We ran r2SCAN on the bcc Mo Σ13 (431)[-111] symmetric tilt grain boundary containing Au (Mo substitutional site, 2.9 Å off the boundary plane, 1 solute/1.01 nm²) (remark: this method missed its lab check) and found that its E_seg vs. substitutional solute in bulk Mo (E_seg < 0: segregation favored) is -0.20 eV.